Computed values

r²SCAN+rVV10 gives Cu2CdSnTe3Se (Cm) a calculated density of 6.02 g/cm^3, an energy relative to competing phases of 25 meV atom⁻¹ and a cohesion energy of 3.19 eV atom⁻¹. r2SCAN predicts that ScRhSi2 (Pnma) has a calculated density of 5.61 g/cm^3, an energy relative to competing phases of -33 meV atom⁻¹, a cohesion energy of 5.65 eV atom⁻¹ and a DOS at the Fermi level of 0.17 per eV per atom. Experimentally, ScRhSi2 (Pnma) has a density of 5.62 g/cm³ (ordered YZn3 type, from lattice constants, X-ray diffraction). r2SCAN predicts that VFeP (Pnma) has a calculated density of 6.77 g/cm^3, an energy relative to competing phases of -75 meV atom⁻¹, a cohesion energy of 4.95 eV atom⁻¹ and a DOS at the Fermi level of 0.24 per eV per atom. r2SCAN predicts that thiospinel nickel cobalt sulfide has a calculated density of 5.04 g/cm^3, an energy relative to competing phases of -2 meV atom⁻¹, a cohesion energy of 4.24 eV atom⁻¹ and a DOS at the Fermi level of 0.42 per eV per atom. r2SCAN predicts that C38-type manganese aluminum germanide has a calculated density of 5.76 g/cm^3, an energy relative to competing phases of 20 meV atom⁻¹, a cohesion energy of 3.76 eV atom⁻¹ and a DOS at the Fermi level of 0.31 per eV per atom. Experimentally, it has a density of 5.65 g/cm³ (tetragonal). r²SCAN+rVV10 gives orthorhombic Y4AsTe3 (No. 65) a calculated density of 6.05 g/cm^3, an energy relative to competing phases of 18 meV atom⁻¹, a cohesion energy of 5.16 eV atom⁻¹ and a DOS at the Fermi level of 0.42 per eV per atom. r2SCAN gives cubic PtFe7 (No. 229) a calculated density of 9.84 g/cm^3, an energy relative to competing phases of 9 meV atom⁻¹, a cohesion energy of 4.91 eV atom⁻¹ and a DOS at the Fermi level of 0.33 per eV per atom. r2SCAN gives rhombohedral Bi10Ba8O27 (No. 148) a calculated density of 8.02 g/cm^3, an energy relative to competing phases of 78 meV atom⁻¹, a cohesion energy of 4.41 eV atom⁻¹ and a DOS at the Fermi level of 0.06 per eV per atom.